Calculated properties

scheelite-type yttrium arsenate (space group I41/a) / r²SCAN / net magnetic moment μ 0.00 μB per atom